Computed values

- GaSr2BaO4F (space group I4/mcm, no. 140): vdW-DF calculated maximum gap around the Fermi energy 4.280 eV, calculated gap between the highest occupied and lowest unoccupied levels 4.280 eV
- AlIn5P3Sb3 (space group Cm, no. 8), Te at the Sb position (next to 4 In), 1 of 9 replaced: HSE06 calculated maximum gap around the Fermi energy 0.589 eV, calculated gap between the highest occupied and lowest unoccupied levels 0.000 eV
- NiSe2O5 (space group C2/c, no. 15), Fe at the Ni position, 1 of 4 replaced: r²SCAN+rVV10 calculated maximum gap around the Fermi energy 1.719 eV, calculated gap between the highest occupied and lowest unoccupied levels 0.649 eV
- GaInO3 II: HSE06 calculated maximum gap around the Fermi energy 3.260 eV, calculated gap between the highest occupied and lowest unoccupied levels 3.260 eV; vs measured: GaInO3 (β-Ga2O3 type, C2/m): band gap = 3.3 eV (approximate)